Calculated properties

AlGa2O6Sc [Cm] | GGA-PBEsol | electron effective mass: 0.34 m_e
GeSi5 [Imm2], +2.4% shear strain between [100] and [001] | GFN1-xTB (tight binding) | electron effective mass: 0.34 m_e
InGa2Al2As5 [Cm], +1% biaxial strain in the (001) plane | GGA-PBE | electron effective mass: 0.04 m_e
Al2MgO6Si [P-3m1], -1.5% biaxial strain in the (0001) plane | PBEsol+D3(BJ) | electron effective mass: 0.47 m_e
Zn4Se3Te [Cm] | GGA-PBE | electron effective mass: 0.10 m_e
S4SeZn5 [I-4m2], -1.2% biaxial strain in the (001) plane | mBJ | electron effective mass: 0.25 m_e
CdCl4Zn [C2/m] | PBE+D3(BJ) | electron effective mass: 0.38 m_e
Hf2MgO5 [Cmcm] | GGA-PBE (remark: doubtful) | electron effective mass: 0.48 m_e
Ge4SSe2Te [Pm], -0.5% biaxial strain in the (001) plane | GGA-PBEsol (remark: doubtful) | electron effective mass: 0.23 m_e
NbO6Pb2Sc [Amm2] | BLYP (remark: doubtful) | electron effective mass: 1.07 m_e
cubic AsCa3I3 [Pm-3m] | r²SCAN | electron effective mass: 0.38 m_e
AlCu3In2O6 [C2/m] | AM05 | electron effective mass: 0.47 m_e